1. tetragonal BiLa3O2 (I4/mmm): r2SCAN nearest neighbours (La–O) 2.44 Å, nearest neighbours (La–Bi) 3.42 Å
2. monoclinic Ni4Co5Cr2 (C2/m): r2SCAN nearest neighbours (Co–Co) 2.44 Å, nearest neighbours (Co–Ni) 2.44 Å, nearest neighbours (Ni–Ni) 2.44 Å, nearest neighbours (Cr–Ni) 2.49 Å
3. Ba2BiCmO6 (P21/c): r2SCAN nearest neighbours (Bi–O) 2.12 Å, nearest neighbours (Cm–O) 2.29 Å, nearest neighbours (Ba–O) 2.72 Å
4. tetragonal Sn4CuPd3Ca2 (P-4m2): r2SCAN nearest neighbours (Cu–Sn) 2.62 Å, nearest neighbours (Pd–Sn) 2.62 Å, nearest neighbours (Ca–Sn) 3.43 Å